According to TASK, H_i in the interface region of Al2O3 on In-terminated InAs(001) (7.1 Å into the InAs from interface 1, the upper cation-terminated (001) face of InAs against Al2O3, bonded to 1 As at charge +1, bonded to 1 In at charge -1) (remark: one site in one model; one charge is only metastable; the same calculation in HSE06 missed its lab check) has an E_t − E_v (+1/0), InAs of 1.32 eV.